Calculated properties

With PBEsol ΔSCF on r2SCAN+rVV10 geometries, we obtain for a Cl atom (bonded to Si; one of 2 alike) of intact adsorbed SiCl2 on Ru(0001) slab with H adatoms in threefold fcc sites at full monolayer coverage (adsorbate coverage of 0.99 per nm²) (remark: not checked against measurements; a bond of the surface opens) a Cl 2p3/2 BE shift (after adding the work function of the surface without adsorbates, reference: Cl attached to Si in SiCl2 vapor) of -2.25 eV.